crystal & case & theory & remark & shortest Ge–Ge bond length [Å] & d_max(Ge–Ge) [Å] & surface–adsorbate Ge–Si bond length [Å] \\
\hline
H-covered Ge(100)-p(2×1) with all dimers doubly occupied (one H per dimer Ge) & surface Ge atom (bonded to 3 Ge, and to Si of the adsorbate; 0.1 Å above the adsorbate-free surface's top heavy atom) beside the adsorbed product of the step Ge-H* + SiMe3(NMe2) → Ge-SiMe3* + HNMe2, coverage 0.78 per nm² & r²SCAN+rVV10 & the product may have lower forms & 2.46 & 2.51 & 2.40 \\